First-principles data

An O atom (bonded to 1 In and 3 Zn; 3.80 Å from the defect) at interstitial H (charge -1; as a hydroxyl; nearest metals Zn at 2.4 Å, Zn at 2.6 Å, Zn at 2.7 Å, Zn at 2.9 Å and Zn at 3.0 Å) in amorphous In-Zn oxide (In:Zn = 1:5) was studied in r²SCAN (remark: such values missed their lab check; a learned potential made the glass; it may ionize in a larger cell; metals trap two of the electrons, and in HSE06 such forms are almost never as stable as charge +1), where its ¹⁷O QCC (C_Q) equals -3.75 MHz and its EFG asymmetry parameter η equals 0.38. Within DLPNO-CCSD(T)/CBS//B3LYP-D4 plus ωB97M-V/SMD solvation, the aqueous cleavage of the Si-O bond of Si(OSiH3)(OH)2-OH (a cluster model of SiO2) by acid hydrolysis with H3O⁺ (3 further explicit waters, etchant at 1 mol/L, associative path) (remark: this method missed its lab check; probably too high, as the hydronium must stay beside the bond) is found to have an activation free energy at 25 °C (largest rise from the reactants or any earlier minimum) of 76.9 kJ mol⁻¹ and a lg(k/s⁻¹) per bond from Eyring theory at 25 °C and c(etchant) = 1 mol/L of -0.7. Within r²SCAN ΔSCF on r²SCAN+rVV10 geometries, an N atom (bonded to 2 C and Hf, and to Mo of the surface; one of 3 alike) of intact adsorbed Hf(NEtMe)4 on adsorbate-free Mo (110) facet (coverage 0.65 per nm²) (remark: its lab check passed, but had no case like this) is found to have a N 1s binding energy (referenced to the Fermi level, calibrated to one measured line) of 398.65 eV. An O atom (bonded to 1 In and 2 Ga; 3.55 Å from the defect) at interstitial H (charge -1; as H on metal; nearest metals Ga at 1.5 Å, In at 2.7 Å, Ga at 2.8 Å, Ga at 3.5 Å and Ga at 3.6 Å) in amorphous ternary oxide containing indium and gallium in a mole ratio of 1 to 2 was studied in LAK on r²SCAN geometries (remark: such values missed their lab check; a learned potential made the glass; usually not the lowest form at this charge; includes a lasting rearrangement of the glass), where its ¹⁷O QCC (C_Q) equals 4.77 MHz. A Cu substitutional on Hf in baddeleyite-type HfO₂ (charge -2, 1 unpaired electron, Cu relaxed off the site) was studied in r²SCAN, where its Cu–O distance (4th nearest O among the neighbors of Cu and of its original site) equals 2.10 angstrom, its Cu–O stretching force constant for the 4th nearest O among the neighbors of Cu and of its initial site equals 1.2 eV/Å², its Cu–O distance (5th nearest O among the neighbors of Cu and of its original site) equals 2.76 angstrom, its Cu–O stretching force constant for the 5th nearest O among the neighbors of Cu and of its initial site equals -0.9 eV/Å², its Cu–O distance (6th nearest O among the neighbors of Cu and of its original site) equals 2.81 angstrom and its Cu–O stretching force constant for the 6th nearest O among the neighbors of Cu and of its initial site equals -0.9 eV/Å². Sc on C's site in 4H-SiC (P63mc) (4H polytype, hexagonal (h) C site, charge +3, 2 unpaired electrons, Sc relaxed off the site, like an interstitial beside a vacancy, no free-carrier scattering, averaged over directions) was studied in r²SCAN + T-matrix and Boltzmann transport (remark: this method missed its lab check on dopants that give free carriers; the defect's scattering is probably a little low; leaves out scattering by the defect's spin or reorientation), where its lattice heat conductivity for 1 × 10¹⁷ defects per cubic centimetre at room temperature equals 425 W/m-K, its phonon thermal conductivity at room temperature and a defect density of 1 × 10¹⁸ cm⁻³ equals 398 W/m-K, its lattice thermal conductivity at room temperature for a defect concentration of 1 × 10¹⁹ cm⁻³ equals 292 W/m-K and its κL at room temperature with 1 × 10²⁰ defects/cm³ equals 141 W/m-K. The band of the C-C stretch of CH3 bonded to C (the highest in wavenumber of 3 such; 3 modes per cell) at the reacting site after the step Si-H* + Hf(NEt2)4 → Si-Hf(NEt2)3* + HNEt2 on Si(100)-(2×1) with the dangling bond of each dimer atom saturated by H (1.2 nm² cell) was studied in rev-vdW-DF2 (remark: not checked against measurements; the product may have lower forms), where its IR intensity per cell from the dynamic dipole normal to the surface equals 1.3 km/mol. Within DD-r²SCAN, a pair made of the O interstitial and the O interstitial in beta-Si₃N₄ (P6₃/m) (net spin 0 μB at charge 0 and 1 μB at charge -1, in a metastable form at charge 0) is found to have a total mass-weighted distortion ΔQ (0/-1) of 2.04 amu^½ Å and a max. atomic displacement, 0/-1 of 0.30 angstrom. AlI3 adsorbed on Al-terminated Al3Ta(110) precovered with 17.2 Al per nm² (1.4 nm² cell) was studied in rev-vdW-DF2, where its adsorbate net charge from Bader charge analysis equals -0.73 e, its ΔΦ (after minus before adsorption) equals 0.46 eV and its upper end of the adsorbate's harmonic vibrational spectrum equals 317 1/cm. An ordered monolayer of the carboxylic acid C7H6O2 (R-COOH → RCOO* + H*, R = phenyl, H* on a surface anion) on bare MgO(100) (3.25 molecules per nm², 2 per cell) was studied in rev-vdW-DF2 (remark: this kind of calculation missed its lab check; such tilts were far too large), where its average chain tilt angle with respect to the surface normal equals 41 °. An ordered monolayer of the carboxylic acid C11H5F17O2 (R-COOH → RCOO* + ½ H2, R = 1H,1H,2H,2H-perfluorodecyl) on Al(111) (clean surface) (2.42 molecules per nm², 1 per cell) was studied in r²SCAN+rVV10 on rev-vdW-DF2 geometries (remark: this kind of calculation missed its lab check; such changes were mostly too negative; a thicker slab binds a little more weakly), where its overlayer-induced change in work function ΔW equals -0.80 eV. the aqueous cleavage of the Ge-O bond of Ge(OH)3-OSiH3 (a cluster model of SiGe's oxide) by HF with H3O⁺ (3 further explicit waters, etchant at 1 mol/L, its parts already together, associative path) was studied in DLPNO-CCSD(T)/CBS//B3LYP-D4 plus ωB97M-V/SMD solvation (remark: this method missed its lab check), where its complexation free energy at 25 °C (reactant complex minus separated reactants) equals 26.5 kJ mol⁻¹.